DFT results

tetragonal Co2FeRuSc2Zr2 in I4mm by HISS -> volume 15.8 Å³/atom
PdPt2Sb2 in R-3m, -2% uniaxial strain along [1-100] by PBEsol -> volume 19.5 Å³/atom
tetragonal CoPtSi4 in P4/mmm by HSE06 -> density of states within about 0.2 eV of the Fermi level 0.198 states/eV per atom
tetragonal In5IrZr in P4/mmm by PET-MAD-S 1.6 (machine-learned potential) -> volume 21.9 Å³/atom
triclinic Mg5S2Se2Te2Zn in P1 by PET-OMAD-S (machine-learned potential) -> volume 26.2 Å³/atom
trigonal diniobium carbide (Nb2C) in P-3m1 by r2SCAN -> density of states within about 0.2 eV of the Fermi level 0.331 states/eV per atom, mean Fermi velocity 3.375 10⁵ m/s, Drude plasma energy (mean over directions) 3.108 eV, Drude plasma energy (in the basal plane) 3.012 eV, resistivity times mean free path, ρλ (mean over directions) 25.42 10⁻¹⁶ Ω m², resistivity times mean free path, ρλ (in the basal plane) 26.94 10⁻¹⁶ Ω m²
Ru2ZnP in P4/mmm by vdW-DF2 (remark: without LO-TO splitting) -> highest zone-center phonon 257 cm-1
CaInAlF6 in P312 by PBEsol -> volume 16.7 Å³/atom
tetragonal Br2HTl in I4/mcm by PBEsol -> elastic constant C33 18.36 GPa, elastic constant C44 6.65 GPa, Poisson's ratio (Hill average) 0.326, longitudinal speed of sound in a polycrystal 2.204 km/s, transverse speed of sound in a polycrystal 1.121 km/s, elastic Debye temperature 125.1 K
Fe3PdP in Pm-3m by rVV10 -> formation energy 0.34 eV/atom
monoclinic Li2S3Si in Cc by r2SCAN (remark: without LO-TO splitting) -> highest zone-center phonon 596 cm-1
cubic BiO6Sr2Ta in Fm-3m by r2SCAN (remark: without LO-TO splitting) -> highest zone-center phonon 847 cm-1